First-principles data

Nb9Pd26Au [I4/mmm]
functional: DFT (PBEsol)
electronic density of states near the Fermi level (within about 0.4 eV): 0.503 states/eV per atom